Within r²SCAN, rhombohedral Ni3Sn4 (R-3m) is found to have a resistivity at 300 K (a) of 5.6 μΩ cm and a resistivity at 300 K (c) of 14 μΩ cm. In experiments on Ni3Sn4 (C2/m), the resistivity is 28.5 μΩ cm (293 K). In experiments on Ni3Sn4 (monoclinic, C2/m), the resistivity is 28.5 μΩ cm.
Within r²SCAN, tetragonal Zr8RhPd3 (P4/mmm) is found to have a resistivity at 300 K (a) of 27 μΩ cm and a resistivity at 300 K (c) of 58 μΩ cm.
Within r²SCAN, tetragonal Sc3Ru2Pd (P4/mmm) is found to have a resistivity at 300 K (a) of 8.2 μΩ cm and a resistivity at 300 K (c) of 6.5 μΩ cm.
orthorhombic SrPdGa3 (Cmcm) was studied in r²SCAN, where its resistivity at 300 K (a) equals 21 μΩ cm, its resistivity at 300 K (b) equals 27 μΩ cm and its resistivity at 300 K (c) equals 19 μΩ cm.